Computed values

We ran DFT (PBEsol) on Te substituting for Se in CeSeH (P63/mmc) (1 in 8) and found that its density of states within about 0.4 eV of the Fermi energy is 2.213 states/eV per atom, its spin polarisation near the Fermi level is 79.32 %, its total spin magnetic moment of the cell is 7.841 μ_B and its max. atomic spin moment m<sub>s</sub> is 0.818 μ_B.
We ran Stillinger-Weber (force field) on Cd2HgZn2S5 (Cm) and found that its G<sub>H</sub> is 31.11 GPa, its Young's modulus (Voigt–Reuss–Hill average) is 81.48 GPa, its frequency of the highest optical mode at Γ in the computed cell is 444.8 cm⁻¹, its energy of mixing ΔE<sub>mix</sub> (reference states: Hg<sub>3</sub>Zn<sub>2</sub>S<sub>5</sub> and Cd<sub>3</sub>Zn<sub>2</sub>S<sub>5</sub>, both in space group Cm) is -0.227 meV atom⁻¹, its ν (Hill average) is 0.309 and its longitudinal acoustic velocity (polycrystalline average) is 4.643 km/s.
We ran DFT (r2SCAN) on Nb2MoNi (P4/mmm) and found that its lattice parameter a is 3.220 Å, its c-axis lattice parameter is 5.993 Å, its ρ is 9.098 g cm⁻³, its average nearest-neighbour interatomic distance is 2.717 Å and its min. internuclear distance is 2.709 Å.
We ran HSEsol on the (100) surface of SrZn2Sn2 (P21/m) (4.7 Å film) and found that its density of states within about 0.2 eV of the Fermi energy is 0.353 states/eV per atom.
We ran BEEF-vdW on monoclinic In<sub>3</sub>GaAl<sub>3</sub>N<sub>7</sub> (Cm, monoclinic) and found that its calculated VBM–CBM gap is 1.06 eV.
We ran DFT (PBEsol) on a (0001)-oriented surface of hexagonal neptunium tribromide (P6<sub>3</sub>/m, hexagonal) (thickness t = 6.5 Å) (remark: doubtful: the run may have ended in a false, metastable or unconverged electronic or spin state) and found that its γ<sub>surf</sub> is 0.37 J/m².
We ran PBEsol+DMFT on RhPt2Al3 (P4/mmm) and found that its largest screened d-shell local moment in the paramagnetic phase is 0.054 μ_B, its maximum instantaneous local moment of a d shell is 1.112 μ_B and its QP mass enhancement is 1.020.
When hexagonal molybdenum digermanide (P6<sub>2</sub>22, hexagonal) is calculated with TPSS (remark: doubtful: it includes the strain energy of another functional's geometry), the E<sub>form</sub> is -0.20 eV/atom.